At the r2SCAN level, a Ga atom (bonded to 4 O; 2.78 Å from the defect) at an O vacancy holding one H (charge +1; as H on metal; the missing O was bonded to 2 In, 1 Ga and 1 Zn; nearest metals In at 2.0 Å, In at 2.2 Å, Zn at 2.5 Å, Ga at 2.8 Å and Zn at 3.6 Å) in In-Ga-Zn oxide (amorphous, 5:1:3 metal atomic ratio) (remark: such values missed their lab check; a learned potential made the glass; the structure isn't a minimum in HSE06) shows a ⁷¹Ga quadrupole coupling C_Q (eQV_zz/h) of 17.8 MHz and a η (EFG) of 0.68.